DFT results

compound	system	functional	remark	result
a bilayer of WSSe (Se-W-S from the bottom) on WSSe (S-W-Se from the bottom) sliding from AbA BcB to AbA CaC stacking	at -4% biaxial strain, sites lettered from the bottom, anions in capitals	optB86b-vdW	not checked against measurements	lattice constant (fixed at the lone layer's with this strain) 3.102 Å; change in the electrostatic potential step (vacuum above minus below) 41.3 mV; switchable 2D polarization (half the magnitude of the change in the vertical dipole per area) 0.183 pC/m; 2D elastic constant C11 of one layer 188.8 N/m; 2D elastic constant C12 of one layer 34.9 N/m
bilayer of HfSSe (S-Hf-Se from the bottom) sliding from AbC AcB to AbC BaC stacking	anion positions in capital letters, lowest atomic plane first	r2SCAN+rVV10	-	lattice constant (fixed at the lone layer's) 3.687 Å
antiparallel bilayer of GaSe-type InS on ZrSe2 sliding from AbC AccA to AbC BaaB stacking	bottom-up stacking notation, uppercase anions, strained into a commensurate 1×1 cell	r2SCAN+rVV10	not checked against measurements	lattice constant 3.824 Å; biaxial strain of the ZrSe2 layer 0.86 %; biaxial strain of the GaSe-type InS layer -0.83 %; change in the electrostatic potential step (vacuum above minus below) -36.4 mV; switchable 2D polarization (half the magnitude of the change in the vertical dipole per area) 0.161 pC/m; interlayer binding energy (in AbC AccA stacking) 16.01 meV/Å²
α-In2Se3-type AlInSe2Te monolayer, atomic planes Se/Al/Te/In/Se from bottom to top	relaxed from polar initial positions, fourfold metal on the lower side, sixfold on the upper	r2SCAN meta-GGA	not checked against measurements; another form is lower than the polar one	lattice constant 4.009 Å; thickness between its outer atomic planes 6.79 Å; height of the middle anion above the metals' mean 0.291 Å; out-of-plane 2D polarization (positive upward) -12.38 pC/m; electrostatic potential step (vacuum above minus below) -1.398 V
a parallel bilayer of GaSe-type InS on SnSe2 sliding from AbC AbbA to AbC BccB stacking	sites lettered from the bottom, anions in capitals, strained to a common lattice	optB86b-vdW	not checked against measurements	lattice constant 3.849 Å; change in the electrostatic potential step (vacuum above minus below) -3.2 mV; switchable 2D polarization (half the magnitude of the change in the vertical dipole per area) 0.014 pC/m
a bilayer of SnSSe (S-Sn-Se from the bottom) on PtSe2 sliding from AbC AbC to AbC BcA stacking	sites lettered from the bottom, anions in capitals, strained to a common lattice	DFT-LDA	not checked against measurements	lattice constant 3.687 Å
antiparallel CdI2-type ZnCl2 bilayer along the AbC AcB → AbC BaC sliding path	anion positions in capital letters, lowest atomic plane first	DFT-LDA	not checked against measurements	lattice constant (fixed at the lone layer's) 3.465 Å; change in the electrostatic potential step (vacuum above minus below) -3.1 mV; switchable 2D polarization (half the magnitude of the change in the vertical dipole per area) 0.014 pC/m; sliding barrier 8.45 meV per unit cell; sliding barrier per area 0.812 meV/Å²; peak interlayer shear stress 206 MPa
a bilayer of PtSSe (S-Pt-Se from the bottom) on PtSSe (Se-Pt-S from the bottom) sliding from AcB CaB to AcB AbC stacking	sites lettered from the bottom, anions in capitals	r2SCAN+rVV10	not checked against measurements	lattice constant (fixed at the lone layer's) 3.607 Å; magnitude of the electrostatic potential step across a lone PtSSe layer on this lattice 0.737 V; change in the electrostatic potential step (vacuum above minus below) 193.0 mV; switchable 2D polarization (half the magnitude of the change in the vertical dipole per area) 0.854 pC/m; interlayer binding energy 20.67 meV/Å²; sliding barrier 26.31 meV per unit cell
α-In2Se3-type AlGaS2Se monolayer, atomic planes S/Al/Se/Ga/S from bottom to top	relaxed from polar initial positions, fourfold metal on the lower side, sixfold on the upper	r2SCAN+rVV10	another form is lower than the polar one	lattice constant 3.635 Å
an antiparallel bilayer of MgCl2 on ZrS2 sliding from AbC AcB to AbC BaC stacking	sites lettered from the bottom, anions in capitals, strained to a common lattice	rev-vdW-DF2	not checked against measurements	lattice constant 3.650 Å; change in the electrostatic potential step (vacuum above minus below) -15.9 mV; switchable 2D polarization (half the magnitude of the change in the vertical dipole per area) 0.070 pC/m; peak interlayer shear stress (out of AbC AcB stacking) 281 MPa
antiparallel bilayer of GaSe-type AlSe sliding from AbbA BaaB to AbbA CbbC stacking	anion positions in capital letters, lowest atomic plane first	DFT-LDA	not checked against measurements	lattice constant (fixed at the lone layer's) 3.696 Å; sliding barrier (out of AbbA BaaB stacking) 13.40 meV per unit cell; sliding barrier per area (out of AbbA BaaB stacking) 1.133 meV/Å²; sliding barrier (out of AbbA CbbC stacking) 9.64 meV per unit cell; peak interlayer shear stress (out of AbbA BaaB stacking) 246 MPa
a parallel bilayer of MgCl2 sliding from AbC AbC to AbC BcA stacking	sites lettered from the bottom, anions in capitals	DFT-LDA	not checked against measurements	lattice constant (fixed at the lone layer's) 3.560 Å; sliding barrier (out of AbC AbC stacking) 8.82 meV per unit cell; sliding barrier per area (out of AbC AbC stacking) 0.803 meV/Å²; sliding barrier (out of AbC BcA stacking) 8.74 meV per unit cell; peak interlayer shear stress (out of AbC AbC stacking) 204 MPa
AbbA-BccB-CaaC-BccB-stacked 4-layer GaS	anion positions in capital letters, lowest atomic plane first	r2SCAN+rVV10	-	lattice constant (fixed at the lone layer's) 3.576 Å
α-In2Se3-type AlInSSe2 monolayer, atomic planes Se/Al/S/In/Se from bottom to top	relaxed from polar initial positions, fourfold metal on the lower side, sixfold on the upper	r2SCAN meta-GGA	not checked against measurements	lattice constant 3.888 Å; thickness between its outer atomic planes 6.23 Å; height of the middle anion above the metals' mean 0.260 Å; out-of-plane 2D polarization (positive upward) -14.07 pC/m; electrostatic potential step (vacuum above minus below) -1.589 V
a bilayer of ZrSSe (Se-Zr-S from the bottom) on GaSe sliding from AbbA BaC to AbbA CbA stacking	sites lettered from the bottom, anions in capitals, strained to a common lattice	DFT-LDA	not checked against measurements	lattice constant 3.683 Å; change in the electrostatic potential step (vacuum above minus below) -91.7 mV; switchable 2D polarization (half the magnitude of the change in the vertical dipole per area) 0.406 pC/m; sliding barrier (out of AbbA CbA stacking) 31.79 meV per unit cell; sliding barrier per area (out of AbbA CbA stacking) 2.706 meV/Å²; sliding barrier (out of AbbA BaC stacking) 5.39 meV per unit cell
HfSSe (Se-Hf-S from the bottom) on ZrS2 bilayer sliding from AbC AcB to AbC BaC stacking	bottom-up stacking notation, uppercase anions, strained into a commensurate 1×1 cell	optB86b-vdW	not checked against measurements	lattice constant 3.662 Å; change in the electrostatic potential step (vacuum above minus below) -131.4 mV; switchable 2D polarization (half the magnitude of the change in the vertical dipole per area) 0.582 pC/m
antiparallel bilayer of CdI2-type ZnBr2 on ZrS2 sliding from AbC AcB to AbC BaC stacking	bottom-up stacking notation, uppercase anions, strained into a commensurate 1×1 cell	r2SCAN+rVV10	not checked against measurements	lattice constant 3.695 Å; biaxial strain of the ZrS2 layer 0.49 %; biaxial strain of the CdI2-type ZnBr2 layer -0.79 %; change in the electrostatic potential step (vacuum above minus below) -29.5 mV; switchable 2D polarization (half the magnitude of the change in the vertical dipole per area) 0.131 pC/m; interlayer binding energy (in AbC AcB stacking) 14.67 meV/Å²
untwisted (0°) bilayer of MgCl2 atop PtS2 under in-plane interlayer translation from AbC AbC to AbC BcA	bottom-up stacking notation, uppercase anions, strained into a commensurate 1×1 cell	DFT-LDA	not checked against measurements	lattice constant 3.532 Å; change in the electrostatic potential step (vacuum above minus below) -109.9 mV; switchable 2D polarization (half the magnitude of the change in the vertical dipole per area) 0.487 pC/m; sliding barrier (out of AbC AbC stacking) 12.35 meV per unit cell; sliding barrier per area (out of AbC AbC stacking) 1.144 meV/Å²; sliding barrier (out of AbC BcA stacking) 11.94 meV per unit cell
AbbA-BccB-CaaC-BccB-stacked 4-layer GaSe	anion positions in capital letters, lowest atomic plane first	r2SCAN+rVV10	-	lattice constant (fixed at the lone layer's) 3.751 Å
bilayer of MoSiGeN4 (N-Ge-N-Mo-N-Si-N from the bottom) on WSi2N4 sliding from AbBcBbA BaAcAaB to AbBcBbA CbBaBbC stacking	bottom-up stacking notation, uppercase anions, strained into a commensurate 1×1 cell	optB86b-vdW	not checked against measurements	lattice constant 2.930 Å; change in the electrostatic potential step (vacuum above minus below) -88.5 mV; switchable 2D polarization (half the magnitude of the change in the vertical dipole per area) 0.392 pC/m; peak interlayer shear stress (out of AbBcBbA BaAcAaB stacking) 1033 MPa
antiparallel bilayer of CdI2-type ZnBr2 on PtSe2 sliding from AbC AcB to AbC BaC stacking	bottom-up stacking notation, uppercase anions, strained into a commensurate 1×1 cell	DFT-LDA	not checked against measurements	lattice constant 3.669 Å; change in the electrostatic potential step (vacuum above minus below) -130.8 mV; switchable 2D polarization (half the magnitude of the change in the vertical dipole per area) 0.579 pC/m; sliding barrier (out of AbC BaC stacking) 16.12 meV per unit cell; sliding barrier per area (out of AbC BaC stacking) 1.383 meV/Å²; sliding barrier (out of AbC AcB stacking) 10.96 meV per unit cell
SnSSe/SnS2 heterobilayer (SnSSe on top, ordered S-Sn-Se from the bottom) under interlayer sliding from AbC AbC to AbC BcA stacking	bottom-up stacking notation, uppercase anions, strained into a commensurate 1×1 cell	optB86b-vdW	not checked against measurements	lattice constant 3.709 Å; change in the electrostatic potential step (vacuum above minus below) -0.7 mV; switchable 2D polarization (half the magnitude of the change in the vertical dipole per area) 0.003 pC/m
5-layer stack of InSe in AbbA CaaC BccB CaaC AbbA stacking	anion positions in capital letters, lowest atomic plane first	r2SCAN+rVV10	-	lattice constant (fixed at the lone layer's) 4.005 Å
a 3-layer stack of α-In2Se3-type In2S3 (fourfold side down) in AbBcA BaAcB AbBcA stacking	sites lettered from the bottom, anions in capitals	r2SCAN+rVV10	-	lattice constant (fixed at the lone layer's) 3.868 Å
MoS2 multilayer of 6 layers in the AbA BcB AbA CaC BcB CaC stacking order	anion positions in capital letters, lowest atomic plane first	DFT-LDA	not checked against measurements	lattice constant (fixed at the lone layer's) 3.120 Å; electrostatic potential step (vacuum above minus below) 81.0 mV; out-of-plane 2D polarization (positive upward) 0.717 pC/m
bilayer of α-In2Se3-type Al2Te3 (fourfold side down) sliding from AbBcA BaAcB to AbBcA CbBaC stacking	anion positions in capital letters, lowest atomic plane first	optB86b-vdW	not checked against measurements	lattice constant (fixed at the lone layer's) 4.090 Å